With r2SCAN, we obtain for Ba2SmSbO6 in Fm-3m a K/G of 1.82, a longitudinal sound velocity v_L of 5.96 km s⁻¹, a sound velocity v_T (shear mode) of 3.36 km s⁻¹, an average speed of sound of 3.73 km s⁻¹, a Debye temperature T_D of 445 K and a minimum phonon thermal conductivity of 1.1 W/m·K. Calculations on MgTiV(PO4)3 in Cc with HSE06 yield a max. abs. magnetic moment per V atom (within atomic spheres) of 1.50 μ_B. Calculations on C14H10CuN6O4 in Cc with r2SCAN+rVV10 yield an effective density of states at the valence band edge at 300 K of 1.2e+20 cm^-3, a valence-band separation E_v1 − E_v2 within the VBM spin channel of 0.44 eV and a depth of the opposite-spin valence-band top below the VBM of 0.48 eV. With r2SCAN, we obtain for YPd5Sn2 in Immm an ε_2^inter(0.5 eV) of 69, an ε_2^inter(0.75 eV) of 40, an ε_2^inter(1 eV) of 36, an ε_2^inter(1.25 eV) of 23, an ε_2^inter(1.5 eV) of 16 and an ε_2^inter(2 eV) of 17.